DFT results

At the PBE0 level, NaCON in R$\bar{3}$c, rhombohedral shows an atomic volume of 10.9 Å^3/atom.
At the r2SCAN meta-GGA level, Cr$_{2}$AlB$_{2}$ MAB phase shows an atomic volume of 9.4 Å^3/atom.
At the vdW-DF-cx level, RaPb$_{2}$Cl$_{6}$ in P321, trigonal shows an atomic volume of 28.2 Å^3/atom.
At the HSE06 hybrid DFT level, InGeSbO$_{6}$ in P312, trigonal shows an atomic volume of 11.3 Å^3/atom.